Calculated properties

rev-vdW-DF2 gives the band of the Si-H stretch of SiH bonded to Ge and two Si (one mode per cell) at the reacting site after the step GeH4(g) → GeH3* + H* (at the two atoms of one dimer (bare Si and bare Ge)) on otherwise H-passivated Si(001)-(2×1) surface (computational cell 2.4 nm² in area) (remark: not checked against measurements; the product may have lower forms) an absolute IR intensity A per cell (E-field perpendicular to the surface) of 18 km/mol. r2SCAN+rVV10 gives the band of the torsion of OH bonded to Si (one mode per cell) at the reacting site after the step O-H* + Si(nPr)(OMe)3 → O-Si(nPr)(OMe)2* + MeOH on hydroxylated α-cristobalite SiO2(101) (single silanols, 4.9 OH/nm²) (computational cell 1.6 nm² in area) (remark: not checked against measurements; the product may have lower forms) an absolute IR intensity A per cell (E-field perpendicular to the surface) of 0.0 km/mol.